Calculated properties

[mBEEF] La6FeCoSn2 (I4mm): electronic density of states near the Fermi level (within about 0.2 eV) = 0.590 states/eV per atom
[PET-OMat-S (machine-learned potential)] Ru4CuPt3Al8 (I4/mmm): incompressibility = 182 GPa